First-principles data

Task: estimate the r2SCAN on r2SCAN+rVV10 geometries result for a freestanding HfO2 membrane with (011) faces and 8 cation layers, derived from the polar oIII polymorph (Pca2_1) (polar c axis, 37 Å² surface cell with 3 H2O adsorbed per face and 1 H⁺ moved from the P+ face to the P− face) (remark: not checked against measurements; some molecules are loosely bound and turn easily; sensitive to the arrangement of H).
Answer: vacuum level difference between the polar faces (positive minus negative) -0.08 eV